## triclinic C20H15N3O2 (P-1)
r2SCAN+rVV10 results
n(C 2p) per atom summed over filled states: 2.7
occupied C 2p band center relative to the valence band maximum: -5.42 eV
n(H 1s) per atom summed over filled states: 0.7
occupied H 1s band center relative to the valence band maximum: -6.33 eV
n(O 2p) per atom summed over filled states: 4.5
occupied O 2p band center relative to the valence band maximum: -4.29 eV

## Au2InAlTe4 (I-4)
r2SCAN+rVV10 results
mean Au Bader volume: 29.2 Å^3
mean In Bader volume: 24.5 Å^3
mean Al Bader volume: 9.0 Å^3
mean Te Bader volume: 39.3 Å^3

## hexagonal ordered W0.25Mo0.75SeS (P-6m2)
r2SCAN shifted to the HSE06 gap + SOC results
calculated offset of the absorption onset above the band gap: 1.05 eV
optical absorption edge at 10 μm⁻¹ (direct transitions only): 2.03 eV
linear absorption coefficient (direct transitions, 589 nm): 12 per μm
limiting efficiency of a 0.5-micrometre-thick solar cell based on the direct absorption spectrum: 8.3 %

## triclinic BaLaMnNbO6 (P1)
r2SCAN+U results
B/G ratio: 2.24
longitudinal acoustic velocity: 5.91 km s⁻¹
transverse speed of sound: 3.13 km s⁻¹
average speed of sound: 3.49 km s⁻¹
Debye temperature: 435 K
κ_min: 1.2 W/(m·K)

## monoclinic C4H6O6Zn (P21/c)
r2SCAN+rVV10 results
B/G ratio: 1.81
longitudinal acoustic velocity: 5.51 km s⁻¹
transverse speed of sound: 3.11 km s⁻¹
average speed of sound: 3.46 km s⁻¹
Debye temperature: 501 K
κ_min: 1.5 W/(m·K)

## RhTi3Se6 (R-3)
DFT-r2SCAN results
mean Rh Bader volume: 15.8 Å^3
mean Ti Bader volume: 9.8 Å^3
mean Se Bader volume: 25.6 Å^3

## Y3HfAl8 (R3m)
DFT-r2SCAN results
mean Y Bader volume: 16.6 Å^3
mean Hf Bader volume: 19.8 Å^3
mean Al Bader volume: 20.3 Å^3

## NbPd2Cu (I4/mmm)
DFT-r2SCAN results
R(450 nm): 53 %
R(550 nm): 54 %
R(633 nm): 54 %
R(650 nm): 54 %

## cubic Hf3Cu (Pm-3n)
DFT-r2SCAN results
Drude plasma energy ħΩ_p: 4.05 eV
Fermi-surface rms average of vF: 3.39 ×10⁵ m/s
ρ0λ product: 12.2 ×10⁻¹⁶ Ω m²

## InBi2 (I4/mmm)
r2SCAN+rVV10 results
unscreened Drude plasma frequency ħω_p: 6.85 eV
smallest principal value of unscreened ħω_p: 3.84 eV
ħω of the lowest plasmon: 13.80 eV
quasi-static Q_LSPR (−ε1/ε2) at 633 nm: 0.40
solar energy absorption of an opaque layer: 28 %
daylight transmittance of a 10 nm film: 12 %

## monoclinic K3Na2PuO6 (C2/m)
DFT-HSE06 results
calculated Eg^dir: 3.56 eV

## ErPt3Al5 (Pnma)
DFT-r2SCAN results
Drude plasma energy ħΩ_p: 3.98 eV
Fermi-surface rms average of vF: 5.98 ×10⁵ m/s
ρ0λ product: 19.2 ×10⁻¹⁶ Ω m²
lowest plasma frequency ωp: 2.76 eV
ωp,max: 5.52 eV
electrical resistivity times electron mean free path (ρ·λ) for transport along the best axis: 10.7 ×10⁻¹⁶ Ω m²

## tetragonal Sr2Pt3InGa4 (P-4m2)
DFT-r2SCAN results
volume per atom: 20.6 Å³ per atom

## monoclinic Ca2Pd6InB (C2/m)
DFT-r2SCAN results
mean Ca Bader volume: 14.6 Å^3
mean Pd Bader volume: 21.9 Å^3
mean In Bader volume: 21.8 Å^3
mean B Bader volume: 6.0 Å^3

## Y3Pt2 (R-3)
DFT-r2SCAN results
density of states at the Fermi energy: 1.13 per eV per atom

## Rb2CrU2Se6 (C2/m)
r2SCAN+rVV10 results
energy above the ground-state hull: 48 meV per atom
atomisation energy per atom: 4.45 eV/atom
mass density: 5.65 g/cm³
formation energy with SOC: -1.388 eV/atom

## HfMnRhIr (F-43m)
DFT-r2SCAN results
saturation magnetic polarisation Js: 0.92 T
electron spin polarisation at εF: 59 %

## cubic Ta3Al (Pm-3n)
DFT-r2SCAN results
shear modulus: 38.1 GPa
E-modulus: 107 GPa
Poisson coefficient: 0.40
mass density: 13.6 g/cm³
bulk modulus: 186 GPa
AU: 5.9

## orthorhombic KHg2AlS4 (I222)
DFT-HSE06 results
calculated electronic band gap: 2.48 eV

## Tl3POS3 (P63)
r2SCAN+rVV10 shifted to the HSE06 gap results
calculated offset of the absorption onset above the band gap: 0.62 eV
optical absorption edge at 10 μm⁻¹ (direct transitions only): 3.56 eV
linear absorption coefficient (direct transitions, 589 nm): 0.00 per μm
limiting efficiency of a 0.5-micrometre-thick solar cell based on the direct absorption spectrum: 3.2 %

## cubic Cs2NaInH6 (Fm-3m)
DFT-r2SCAN results
n(Cs 5p) per atom summed over filled states: 6.0
occupied Cs 5p band center relative to the valence band maximum: -7.94 eV
n(In 5s) per atom summed over filled states: 0.9
occupied In 5s band center relative to the valence band maximum: -5.61 eV
n(In 5p) per atom summed over filled states: 2.0
occupied In 5p band center relative to the valence band maximum: -2.49 eV

## orthorhombic TiFeSn (Pnma)
DFT-r2SCAN results
DOS(EF) (with SOC): 0.39 per eV per atom

## cubic HfMnRuRh (F-43m)
DFT-r2SCAN results
enthalpy of formation: -0.63 eV/atom

## monoclinic BaCdPuO5 (C2/c)
r2SCAN+U results
Pu–O nearest-neighbor distance: 1.95 Å
Cd–O nearest-neighbor distance: 2.13 Å
Ba–O nearest-neighbor distance: 2.71 Å